{"compound": "Bi₂F₂O₉Rb₂Se₃", "space_group": "Cm", "system": "valence-band holes", "method": "r2SCAN with spin–orbit coupling", "absolute Seebeck coefficient S(T = 900 K) at doping level N = 1e+18 cm⁻³ [uV/K]": 741, "absolute Seebeck coefficient S(T = 900 K) at doping level N = 1e+19 cm⁻³ [uV/K]": 542, "absolute Seebeck coefficient S(T = 900 K) at doping level N = 1e+20 cm⁻³ [uV/K]": 343, "absolute Seebeck coefficient S(T = 900 K) at doping level N = 1e+21 cm⁻³ [uV/K]": 141}